Simulation summary

At the r²SCAN+rVV10 level, Sr$_3$In$_2$As$_4$ in Pnnm, no. 58 (300 K) shows a cutoff frequency for 50% of the phonon heat transport in 100 nm grains of 52 cm⁻¹ and a cutoff frequency for 90% of the phonon heat transport in 100 nm grains of 127 cm⁻¹.

At the r2SCAN meta-GGA level, tetragonal ZrOS in P4/nmm, no. 129 (600 K) shows a cutoff frequency for 50% of the phonon heat transport in 100 nm grains of 165 cm⁻¹ and a cutoff frequency for 90% of the phonon heat transport in 100 nm grains of 471 cm⁻¹.

At the r2SCAN meta-GGA level, BaLa$_2$IrO$_6$(O$_2$) in P2/m, no. 10 (600 K) shows a cutoff frequency for 50% of the phonon heat transport in 100 nm grains of 71 cm⁻¹ and a cutoff frequency for 90% of the phonon heat transport in 100 nm grains of 372 cm⁻¹.

According to r²SCAN+U, layered LCO (absolute temperature 600 K) has a cutoff frequency for 50% of the phonon heat transport in 100 nm grains of 211 cm⁻¹ and a cutoff frequency for 90% of the phonon heat transport in 100 nm grains of 346 cm⁻¹.

According to r2SCAN meta-GGA, K3PuO4(OH)2·2H2O in P21/c (at 300 K) has a cutoff frequency for 50% of the phonon heat transport in 100 nm grains of 40 cm⁻¹ and a cutoff frequency for 90% of the phonon heat transport in 100 nm grains of 147 cm⁻¹.

At the r2SCAN meta-GGA level, α-TiAu (600 K) shows a cutoff frequency for 50% of the phonon heat transport in 100 nm grains of 62 cm⁻¹ and a cutoff frequency for 90% of the phonon heat transport in 100 nm grains of 219 cm⁻¹.

According to r²SCAN+rVV10, BiAlSeCl4 in I-4 (at 300 K) has a cutoff frequency for 50% of the phonon heat transport in 100 nm grains of 17 cm⁻¹ and a cutoff frequency for 90% of the phonon heat transport in 100 nm grains of 58 cm⁻¹.

According to r²SCAN+rVV10, MgAl$_2$Se$_4$ in I$\bar{4}$2m, no. 121 (600 K) has a cutoff frequency for 50% of the phonon heat transport in 100 nm grains of 64 cm⁻¹ and a cutoff frequency for 90% of the phonon heat transport in 100 nm grains of 118 cm⁻¹.

At the r2SCAN meta-GGA level, alpha-SrGe(PO$_4$)$_2$ (300 K) shows a cutoff frequency for 50% of the phonon heat transport in 100 nm grains of 81 cm⁻¹ and a cutoff frequency for 90% of the phonon heat transport in 100 nm grains of 346 cm⁻¹.

According to r2SCAN meta-GGA, ordered Rb$_{0.875}$Na$_{0.125}$Si in Pa$\bar{3}$, no. 205 (300 K) has a cutoff frequency for 50% of the phonon heat transport in 100 nm grains of 22 cm⁻¹ and a cutoff frequency for 90% of the phonon heat transport in 100 nm grains of 71 cm⁻¹.

At the r2SCAN meta-GGA level, ScNbSi$_2$O$_8$ in I$\bar{4}$m2, no. 119 (600 K) shows a cutoff frequency for 50% of the phonon heat transport in 100 nm grains of 135 cm⁻¹ and a cutoff frequency for 90% of the phonon heat transport in 100 nm grains of 386 cm⁻¹.

According to r²SCAN+rVV10, Y$_2$Te$_3$ in Fddd, no. 70 (600 K) has a cutoff frequency for 50% of the phonon heat transport in 100 nm grains of 35 cm⁻¹ and a cutoff frequency for 90% of the phonon heat transport in 100 nm grains of 100 cm⁻¹.

At the r²SCAN+rVV10 level, BaLaAgSe$_2$S in Cmcm, no. 63 (600 K) shows a cutoff frequency for 50% of the phonon heat transport in 100 nm grains of 44 cm⁻¹ and a cutoff frequency for 90% of the phonon heat transport in 100 nm grains of 114 cm⁻¹.

At the r²SCAN+rVV10 level, half-Heusler LiMgBi in F$\bar{4}$3m, no. 216 (300 K) shows a cutoff frequency for 50% of the phonon heat transport in 100 nm grains of 49 cm⁻¹ and a cutoff frequency for 90% of the phonon heat transport in 100 nm grains of 79 cm⁻¹.

At the r²SCAN+U level, β-NiB$_4$O$_7$ (600 K) shows a cutoff frequency for 50% of the phonon heat transport in 100 nm grains of 153 cm⁻¹ and a cutoff frequency for 90% of the phonon heat transport in 100 nm grains of 599 cm⁻¹.

According to r2SCAN meta-GGA, Ca$_3$AlN$_3$ in P2$_1$/c, no. 14 (600 K) has a cutoff frequency for 50% of the phonon heat transport in 100 nm grains of 81 cm⁻¹ and a cutoff frequency for 90% of the phonon heat transport in 100 nm grains of 290 cm⁻¹.

According to r2SCAN meta-GGA, CaTeO4 in Pbcn (at 600 K) has a cutoff frequency for 50% of the phonon heat transport in 100 nm grains of 67 cm⁻¹ and a cutoff frequency for 90% of the phonon heat transport in 100 nm grains of 238 cm⁻¹.

According to r²SCAN+U, Y$_2$CrSbO$_7$ in Imma, no. 74 (300 K) has a cutoff frequency for 50% of the phonon heat transport in 100 nm grains of 85 cm⁻¹ and a cutoff frequency for 90% of the phonon heat transport in 100 nm grains of 310 cm⁻¹.

According to r²SCAN+U, ScZrMoO$_6$ in P4$_2$nm, no. 102 (300 K) has a cutoff frequency for 50% of the phonon heat transport in 100 nm grains of 108 cm⁻¹ and a cutoff frequency for 90% of the phonon heat transport in 100 nm grains of 254 cm⁻¹.

According to r2SCAN meta-GGA, Cu$_6$GeNbS$_8$ in P6$_3$mc, no. 186 (600 K) has a cutoff frequency for 50% of the phonon heat transport in 100 nm grains of 37 cm⁻¹ and a cutoff frequency for 90% of the phonon heat transport in 100 nm grains of 61 cm⁻¹.

According to r2SCAN meta-GGA, In$_2$O(PO$_4$) in P$\bar{1}$, no. 2 (300 K) has a cutoff frequency for 50% of the phonon heat transport in 100 nm grains of 64 cm⁻¹ and a cutoff frequency for 90% of the phonon heat transport in 100 nm grains of 217 cm⁻¹.

At the r²SCAN+rVV10 level, LaBiS$_3$ in P2$_1$/m, no. 11 (300 K) shows a cutoff frequency for 50% of the phonon heat transport in 100 nm grains of 52 cm⁻¹ and a cutoff frequency for 90% of the phonon heat transport in 100 nm grains of 150 cm⁻¹.

According to r²SCAN+rVV10, cubic BaCl$_2$ in Fm$\bar{3}$m, no. 225 (300 K) has a cutoff frequency for 50% of the phonon heat transport in 100 nm grains of 60 cm⁻¹ and a cutoff frequency for 90% of the phonon heat transport in 100 nm grains of 143 cm⁻¹.

According to r²SCAN+rVV10, Ba5Sb2O2 in P4/mmm (at 300 K) has a cutoff frequency for 50% of the phonon heat transport in 100 nm grains of 45 cm⁻¹ and a cutoff frequency for 90% of the phonon heat transport in 100 nm grains of 187 cm⁻¹.

According to r²SCAN+U, hexagonal MnInO$_3$ in P6$_3$cm, no. 185 (600 K) has a cutoff frequency for 50% of the phonon heat transport in 100 nm grains of 82 cm⁻¹ and a cutoff frequency for 90% of the phonon heat transport in 100 nm grains of 342 cm⁻¹.

According to r2SCAN meta-GGA, Ho$_2$O$_3$ in C2/m, no. 12 (300 K) has a cutoff frequency for 50% of the phonon heat transport in 100 nm grains of 81 cm⁻¹ and a cutoff frequency for 90% of the phonon heat transport in 100 nm grains of 205 cm⁻¹.

At the r²SCAN+rVV10 level, CsHoSiS$_4$ in P2$_1$2$_1$2$_1$, no. 19 (300 K) shows a cutoff frequency for 50% of the phonon heat transport in 100 nm grains of 44 cm⁻¹ and a cutoff frequency for 90% of the phonon heat transport in 100 nm grains of 149 cm⁻¹.

At the r2SCAN meta-GGA level, HgBeS2 in I-42d (at 600 K) shows a cutoff frequency for 50% of the phonon heat transport in 100 nm grains of 60 cm⁻¹ and a cutoff frequency for 90% of the phonon heat transport in 100 nm grains of 241 cm⁻¹.

At the r2SCAN meta-GGA level, AuSiAs in C2, no. 5 (300 K) shows a cutoff frequency for 50% of the phonon heat transport in 100 nm grains of 62 cm⁻¹ and a cutoff frequency for 90% of the phonon heat transport in 100 nm grains of 104 cm⁻¹.

At the r²SCAN+U level, Ba3Fe2RhO9 in P63mc (at 300 K) shows a cutoff frequency for 50% of the phonon heat transport in 100 nm grains of 63 cm⁻¹ and a cutoff frequency for 90% of the phonon heat transport in 100 nm grains of 226 cm⁻¹.

At the r2SCAN meta-GGA level, BaSrMgSi2O7 in P21 (at 600 K) shows a cutoff frequency for 50% of the phonon heat transport in 100 nm grains of 59 cm⁻¹ and a cutoff frequency for 90% of the phonon heat transport in 100 nm grains of 498 cm⁻¹.

According to r²SCAN+rVV10, TlBaAsS$_4$ in P2$_1$/m, no. 11 (300 K) has a cutoff frequency for 50% of the phonon heat transport in 100 nm grains of 23 cm⁻¹ and a cutoff frequency for 90% of the phonon heat transport in 100 nm grains of 222 cm⁻¹.